Task: estimate the r²SCAN result for CaCu3Ga2Ta2O12 [No. 201].
Answer: total magnetic moment per atom 0.00 Bohr magnetons per atom

Task: estimate the r²SCAN+rVV10 result for KCrAs2OSe6 [No. 5].
Answer: total magnetic moment per atom 0.00 Bohr magnetons per atom

Q: What does r²SCAN give for La4Al3Sn [No. 25]?
A: The total magnetic moment per atom is 0.00 Bohr magnetons per atom.

Task: estimate the r²SCAN+rVV10 result for Ba6PtAs2N [No. 14].
Answer: total magnetic moment per atom 0.10 Bohr magnetons per atom

Q: What does r²SCAN+rVV10 give for C16H12Br2CuN2O2 [No. 2]?
A: The total magnetic moment per atom is 0.00 Bohr magnetons per atom.

Q: What does r²SCAN+U give for Cu2P3O9 [No. 12]?
A: The total magnetic moment per atom is 0.07 Bohr magnetons per atom.

Q: What does r²SCAN give for Gd2CF2 [No. 164]?
A: The total magnetic moment per atom is 0.00 Bohr magnetons per atom.

Q: What does r²SCAN+U give for Sr3Mn2HfO9 [No. 164]?
A: The total magnetic moment per atom is 0.00 Bohr magnetons per atom.

Q: What does r²SCAN give for MnAu14Ga [No. 38]?
A: The total magnetic moment per atom is 0.00 Bohr magnetons per atom.

Task: estimate the r²SCAN+U result for Na3Ca2MoO6 [No. 12].
Answer: total magnetic moment per atom 0.00 Bohr magnetons per atom

Q: What does r²SCAN+U+rVV10 give for K2FeCl4 [No. 4]?
A: The total magnetic moment per atom is 0.00 Bohr magnetons per atom.

Q: What does r²SCAN give for Rb2PbPu3O12 [R-3m]?
A: The total magnetic moment per atom is 0.00 Bohr magnetons per atom.